DFT results

When a Ga atom (with a share of the trapped electrons; neighbours O at 1.96, 1.96 and 1.96 Å; nearest metal In at 2.67 Å; 1.53 Å from the defect) at an O vacancy with one H 2.0 Å away (charge -1; as H on metal; the missing O was bonded to 1 In and 2 Ga; the metals nearest to the vacant site are Ga at 1.5 Å, In at 1.6 Å, Ga at 2.3 Å, Ga at 3.3 Å and Zn at 3.6 Å) in amorphous multicomponent oxide with In, Ga and Zn cations in a mole ratio of 1:4:1 is calculated with r2SCAN (remark: a learned potential made the glass; metals trap two of the electrons, and in HSE06 such forms are almost never as stable as charge +1), the gain ΔNs in sphere-integrated s-state occupation, referenced to the same atom in the defect-free system is 0.12. When an In atom (with a share of the trapped electrons; neighbours O at 2.03, 2.15 and 2.17 Å; nearest metal Zn at 2.50 Å; 1.77 Å from the defect) at an O vacancy with one H 3.4 Å away (charge -1; as H on metal; the missing O was bonded to 4 Zn; the metals nearest to the vacant site are In at 1.8 Å, Zn at 1.9 Å, Zn at 1.9 Å, Zn at 2.7 Å and Zn at 3.1 Å) in amorphous In-Zn oxide (In:Zn = 1:3) is calculated with r2SCAN (remark: a learned potential made the glass; it may ionize in a larger cell; metals trap two of the electrons, and in HSE06 such forms are almost never as stable as charge +1), the gain ΔNs in sphere-integrated s-state occupation, referenced to the same atom in the defect-free system is 0.16. We ran r2SCAN on an In atom (with a share of the trapped electrons; neighbours O at 2.16, 2.33, 2.41 and 2.51 Å; nearest metal In at 2.86 Å; 2.0 Å from the defect) at an O vacancy holding one H (charge -1; as H on metal; the missing O was bonded to 3 In and 1 Zn; nearest metals In at 2.0 Å, In at 2.0 Å, Zn at 2.3 Å, In at 2.5 Å and In at 3.7 Å) in amorphous multicomponent oxide with In, Ga and Zn cations in a mole ratio of 5:1:3 (remark: a learned potential made the glass; it may ionize in a larger cell; metals trap two of the electrons, and in HSE06 such forms are almost never as stable as charge +1) and found that its gain ΔNs in sphere-integrated s-state occupation, referenced to the same atom in the defect-free system is 0.23. When an In atom (with a share of the trapped electrons; neighbours O at 2.14, 2.15, 2.15 and 2.21 Å; nearest metal In at 2.73 Å; 2.3 Å from the defect) at an O vacancy holding one H (charge -1; as H on metal; the missing O was bonded to 3 In; nearest metals In at 1.7 Å, In at 2.3 Å, In at 2.5 Å, In at 3.0 Å and In at 3.0 Å) in amorphous In-Zn oxide (In:Zn = 2:1) is calculated with r2SCAN (remark: a learned potential made the glass; the structure isn't a minimum in HSE06; it may ionize in a larger cell; metals trap two of the electrons, and in HSE06 such forms are almost never as stable as charge +1), the gain ΔNs in sphere-integrated s-state occupation, referenced to the same atom in the defect-free system is 0.10. We ran r2SCAN on an In atom (with a share of the trapped electrons; neighbours O at 2.09, 2.24, 2.32, 2.36 and 2.43 Å; nearest metal Ga at 2.66 Å; 1.85 Å from the defect) at an O vacancy (charge 0; the missing O was bonded to 2 In and 2 Ga; nearest metals Ga at 1.6 Å, In at 1.8 Å, In at 2.5 Å, Ga at 2.8 Å and Zn at 2.9 Å) in amorphous multicomponent oxide with In, Ga and Zn cations in a mole ratio of 2:3:1 (remark: a learned potential made the glass) and found that its gain ΔNs in sphere-integrated s-state occupation, referenced to the same atom in the defect-free system is 0.11. We ran r2SCAN on a Ga atom (with a share of the trapped electrons; neighbours O at 1.85, 1.86 and 1.93 Å; nearest metal Ga at 2.37 Å; 2.02 Å from the defect) at an O vacancy (charge 0; the missing O was bonded to 2 Ga and 1 Zn; nearest metals Ga at 1.0 Å, Ga at 2.0 Å, Zn at 2.4 Å, Zn at 3.1 Å and Zn at 3.6 Å) in amorphous multicomponent oxide with In, Ga and Zn cations in a mole ratio of 1:3:6 (remark: a learned potential made the glass) and found that its gain ΔNs in sphere-integrated s-state occupation, referenced to the same atom in the defect-free system is 0.09.